Simulation summary

Formula  Symmetry  System  Theory  Remark  Dislocation binding energy for a Fermi level 0.21 eV above the valence band maximum, positive if attractive [eV]  Dislocation binding energy for a Fermi level 0.54 eV above the valence band maximum, positive if attractive [eV]
elemental silicon  Fd3̄m  Te substituting for Si at the Lomer dislocation, Burgers vector 1/2⟨110⟩, line along ⟨110⟩, glide plane (001), core structure: 5/7 ring, one defect per 15.4 Å of line  r2SCAN meta-GGA  this method missed its lab check; the crystal between the cell's cores is strongly sheared  0.89  1.28